PBE0-D3(BJ) predicts that gaseous TeI2 has a dipole moment of 0.76 D, a HOMO energy of -6.37 eV, a calculated HOMO-LUMO gap of 3.23 eV, a zero-point energy of 2.9 kJ/mol, a standard entropy at 298 K of 339 J/(mol K) and a harmonic wavenumber of the strongest infrared band of 210 cm-1.

r²SCAN gives BaPdSi [P213] (r2SCAN structure) a ballistic conductance per area (across the (001) plane) of 0.158 ×10¹⁵ S/m², a ballistic conductance per area (across the (110) plane) of 0.164 ×10¹⁵ S/m² and a ballistic conductance per area (across the (111) plane) of 0.166 ×10¹⁵ S/m².

transition-state theory on HSE06-D3(BJ)//r2SCAN+rVV10 predicts that tricarbonyl(cycloheptatriene)molybdenum adsorbed on AlN(0001), with NH2 on three in four of the top Al atoms and NH3 on the rest (1.00 nm² cell) (remark: not checked against measurements; the polar slab has an unscreened field) has a Arrhenius activation energy of molecular desorption (250 °C) of 0.63 eV, a log10 of the rate constant of molecular desorption in s⁻¹ (150 °C) of 10.2, a log10 of the rate constant of molecular desorption in s⁻¹ (250 °C) of 11.7 and a log10 of the rate constant of molecular desorption in s⁻¹ (350 °C) of 12.6.

ωB97M-V//r2SCAN+rVV10 gives the ligand transfer F* + Sn(acac)2 → acac* + SnF(acac), which hands acac to a top Zr atom (originally bonded to 6 F) on β-ZrF4(100) (1.54 nm² cell) (remark: not checked against measurements) an adsorption energy before reaction (negative if bound) of -1.85 eV, a reaction energy (from the separated reactants to the separated products) of -1.24 eV, a reaction energy (from the separated reactants to the adsorbed products, before desorption) of -2.95 eV, a desorption energy of the gaseous product of 1.71 eV and a reaction energy (from the separated reactants to the separated products, in the surface's lowest form found) of -1.33 eV.

PBEsol ΔSCF on r2SCAN+rVV10 geometries predicts that a surface Cu atom (bonded to 9 Cu, and to Br and Ti of the adsorbate; 0.1 Å above the adsorbate-free surface's top heavy atom; one of 2 alike) beside intact adsorbed TiBr4 on bare (111)-oriented copper surface (coverage 1.14 per nm²) (remark: its lab check passed, but had no case like this) has a core-level Cu 2p3/2 binding energy (from the Fermi level, calibrated to one measured line) of 932.65 eV and a core-level Cu 2p3/2 binding-energy shift (relative to the substrate's own line) of -0.16 eV.

harmonic transition-state theory on r2SCAN+rVV10//rev-vdW-DF2 predicts that the reaction HCl* + O* → OH* + Cl* on Al-terminated θ-CuAl2(001) (remark: the same calculation in rev-vdW-DF2 missed its lab check on barriers; no saddle, as the path falls straight to the products) has a log10 of the forward rate constant in s⁻¹ (200 °C, per site at unit coverages) of 12.9, a log10 of the forward rate constant in s⁻¹ (300 °C, per site at unit coverages) of 12.7 and a log10 of the forward rate constant in s⁻¹ (400 °C, per site at unit coverages) of 12.6.

r2SCAN+rVV10//rev-vdW-DF2 predicts that I loss from SiF3I* to give SiF3* and I* on Si-terminated C49-TiSi2(021) (a axis shortest, b axis longest) (remark: not checked against measurements) has a reaction energy (each species adsorbed separately) of -1.54 eV.

HISS predicts that fluorine incorporated in place of oxygen in an amorphous oxide of In, Ga and Zn in the atomic ratio 5:1:3 (at an O site originally bonded to Zn at 1.91 Å, Zn at 1.98 Å, In at 2.16 Å, In at 2.23 Å) (remark: a learned potential made the glass; not checked against measurements; one site in one model) has a transition level below conduction band (+1/-1) of -1.42 eV.